r2SCAN meta-GGA gives GaB4As3PSb in P1 a longest distance from B to its first shell of neighbours of 2.287 Å.